Calculated properties

Q: What does DFT-r2SCAN give for B33 HfNi?
A: The Hf 5d electron count per atom (filled states) is 3.1, the occupied Hf 5d band centre relative to E_F is -2.46 eV, the Ni 3d electron count per atom (filled states) is 8.8 and the occupied Ni 3d band centre relative to E_F is -2.49 eV.

Task: estimate the r2SCAN+U result for CoCs₂O₃ (Cmce, #64).
Answer: convex hull distance ΔE_hull 0.0 meV atom⁻¹ and theoretical density 4.76 g/cm³